Simulation summary

## orthorhombic Al2Cu2FeHf2Pd in Pmm2, orthorhombic, neutral Cu antisite on the Hf site, 32-atom cell
DFT-r2SCAN results
density of states within about 0.4 eV of the Fermi level: 0.431 states/eV per atom
net spin moment of the cell: 0.000 μB
largest spin moment on one atom: 2.291 μB

## SnSi3 in C2/m, Ga substituting for Sn, 12.5% Ga
DFT (LDA) results
density of states within about 0.4 eV of the Fermi level: 0.155 states/eV per atom

## orthorhombic CoFe14Mn in Cmmm, orthorhombic, neutral Fe vacancy defect (site 3 of 6), 32-atom cell
DFT-PBEsol results
density of states within about 0.4 eV of the Fermi level: 1.071 states/eV per atom
spin polarisation near the Fermi level: 26.71 %
net spin moment of the cell: 63.27 μB
largest spin moment on one atom: 2.301 μB

## tetragonal Ag3PdSc4 in P4/mmm, tetragonal
DFT-r2SCAN results
density of states within about 0.4 eV of the Fermi level: 0.800 states/eV per atom

## orthorhombic AuRh3Zn4 in Pmmm, orthorhombic, Li replacing Zn (next to 4 Au and 4 Rh), 1 in 16
DFT-HSE06 results
density of states within about 0.4 eV of the Fermi level: 0.264 states/eV per atom

## hP16-WB3 in P63/mmc, neutral W interstitial, 48-atom cell
DFT-HSE06 results
density of states within about 0.4 eV of the Fermi level: 0.189 states/eV per atom

## Ag2ZnAlTe4 in I-4, Sn substituting for Al, 1 in 4
rMS-RPBEl results
density of states within about 0.4 eV of the Fermi level: 0.459 states/eV per atom

## trigonal AuBi2Ni in P-3m1, trigonal, neutral Bi vacancy defect, 36-atom cell
DFT-r2SCAN results
remark: doubtful
density of states within about 0.4 eV of the Fermi level: 0.491 states/eV per atom